Computed values

According to HISS, the (10-11) surface of ScPt3Ga3 (R-3) (11.0 Å film) has a DOS near EF (about ±0.2 eV) of 0.288 states/eV per atom.
At the r2SCAN+D4+SOC level, the neutral Au vacancy in SrAuSi (No. 156) (54 atoms per supercell) shows a DOS near EF (about ±0.4 eV) of 0.488 states/eV per atom.
At the r²SCAN level, a substitutional N impurity at the C site (next to 3 Nb and 2 Ta) in TaNbC2 (No. 187) (1 in every 16 substituted) (remark: doubtful) shows a DOS near EF (about ±0.4 eV) of 0.378 states/eV per atom.
At the GAM level, a substitutional Li impurity at the Ta site in cubic KTaO3 (1 in every 8 substituted) shows a substitution energy E_sub of 10.69 eV.
According to GGA-PBEsol, Y5RuIr4 (No. 123) has a cell volume per atom of 19.3 Å³/atom.
In the lab, CuAlO2 (P63/mmc) shows a = 2.863, c = 11.314 Å (delafossite, 2H). According to HSE, 2H-CuAlO2 has a length of lattice vector a of 2.855 Å and a lattice constant c of 11.29 Å.
According to PET-OMat-S (machine-learned potential), the VCrMnSi(110) surface (No. 216) (8.0 Å thick) has an E_surf of 2.30 J m⁻².
According to HISS, vacancy-ordered double perovskite Rb2PdBr6 has a calculated minimum direct band gap of 2.063 eV.
According to HSE, the Cs2LiFeCl6(110) surface (No. 225) (10.6 Å thick) (remark: not the ground state) has a magnetic moment of 0.50 Bohr magnetons per atom.
At the vdW-DF3-opt1 level, the (110) surface of RbCl2F (P4/mmm) (16.8 Å film) (remark: doubtful: it includes the strain energy of another functional's geometry) shows an E_surf of 0.19 J m⁻².
According to HSE, GeHfO3 (R3m) has a length of lattice vector a of 5.774 Å, a lattice constant c of 7.335 Å, a calculated density of 7.037 g cm⁻³, a ⟨dNN⟩ of 1.976 Å and a shortest nearest-neighbor distance of 1.966 Å.
In experiments on KMnCl3 (tetragonal perovskite), the density is 2.67 g/cm³ (flotation in toluene). According to r²SCAN, KMnCl3 (P4/mbm) (remark: not the ground state) has a length of lattice vector a of 6.955 Å, a lattice constant c of 5.117 Å, a calculated density of 2.688 g cm⁻³, a ⟨dNN⟩ of 2.662 Å and an average distance d_avg from K to the 8 nearest atoms of 3.340 Å.
At the LDA level, the InAl4AsSb4(11-20) surface (No. 160) (8.7 Å thick) shows an ionization energy of 5.07 eV.
At the HSE level, the (010) surface of Ca3Co4Ga2 (C2/m) (8.2 Å film) shows a calculated electronic band gap of 0.00 eV.
According to GGA-PBEsol, V2MoMn (No. 225) has a DOS near EF (about ±0.4 eV) of 0.634 states/eV per atom.
According to GGA-PBEsol, SrWF5 (No. 15) has a DOS near EF (about ±0.4 eV) of 0.783 states/eV per atom.
At the GGA-PBEsol level, Rh3CrAs4 (No. 6) shows a calculated electronic band gap of 0.00 eV.
According to r²SCAN, neutral antisite Pd on the Zn sublattice in BaPdZnAl (No. 160) (32 atoms per supercell) has a DOS near EF (about ±0.4 eV) of 0.611 states/eV per atom.
At the optPBE-vdW level, K2LiInAs2 (Cmce) shows a calculated electronic band gap of 0.68 eV.
At the r²SCAN level, Ti at a substitutional site in diamond cubic Sn (1 in every 32 substituted) shows a DOS near EF (about ±0.4 eV) of 0.144 states/eV per atom.
According to HSEsol, Nb2PdPtGe2 (Pmc21) has a DOS near EF (about ±0.4 eV) of 0.422 states/eV per atom and a ΔH_mix relative to NbPtGe (Pnma) and NbPdGe (Pnma) of -5.248 meV/atom.
According to HISS, the (11-20) surface of ThCd2 (P6/mmm) (10.0 Å film) has a calculated electronic band gap of 0.00 eV.
At the GGA-PBEsol level, the SrNiCu2Ga4(10-10) surface (No. 166) (3.6 Å thick) shows a DOS near EF (about ±0.2 eV) of 0.564 states/eV per atom.
At the GGA-PBEsol level, KLi2LuSb2 (No. 164) (remark: doubtful) shows a me* of 0.51 mₑ.
According to HSE, the TaNb2Co9(0001) surface (No. 166) (18.5 Å thick) (remark: doubtful) has a work function of 4.90 eV.
At the HSE level, a substitutional K impurity at the Sr site (site 1 of 2) in Sr2Ag2SeTeF2 (No. 99) (1 in every 8 substituted) (remark: doubtful: the k-mesh, or the interpolation on it, may be too coarse) shows a calculated largest energy gap near the Fermi level of 1.976 eV.
At the GGA-PBEsol level, a substitutional Zr impurity at the Hf site (next to 6 N) in Hf2Nb2CN3 (No. 123) (1 in every 8 substituted) shows a substitution energy E_sub of -0.11 eV.
According to HSE, the neutral Ge vacancy (9-fold site) in Ca3Pt2Ge3 (No. 11) (32-atom host supercell, chemical potentials taken from the elemental phases) (remark: doubtful: it includes the strain energy of another functional's geometry) has an energy of formation of 1.70 eV.
According to HSE, PdIn (No. 12) has a DOS near EF (about ±0.4 eV) of 0.308 states/eV per atom.
At the r²SCAN level, neutral antisite Li on the P sublattice in LiCoPO4 (No. 15) (42 atoms per supercell) shows an average nearest-neighbor outward relaxation at the defect site of 0.276 Å and a maximum host-atom displacement of 0.699 Å.
At the GGA-PBEsol level, the Pt3PdNi4(110) surface (No. 99) (5.7 Å thick) shows a work function of 5.35 eV.
At the LDA level, the neutral Ga vacancy (site 3 of 3) in In4Ga3As7 (No. 1) (28-atom host supercell, chemical potentials taken from the elemental phases) (remark: doubtful: it includes the strain energy of another functional's geometry) shows an energy of formation of 3.42 eV.